Simulation summary

compound & space group & method & minimum optical phonon frequency ω$_{min}$ at the Γ point (imaginary modes negative) [1/cm] \\
\hline
In8Sb2AsP3 & Pm & PBEsol & 37.89 \\